Computed values

1. reaction Ir(cyclo[CH2CHCHCHCHCH])(MeCp)* → Ir(MeCp)* + cyclo[CH2CHCHCHCHCH]* on Ir(111): rev-vdW-DF2 (remark: the barrier may be far too high, as the path may not begin at the reactant's lowest pose) Ir-C distance in the transition state (breaking bond) 2.55 Å, magnitude of the transition state's imaginary frequency (rigid slab) 131 cm-1, net Bader charge on the adsorbate in the transition state 0.11 e, zero-point correction to the forward barrier 0.03 eV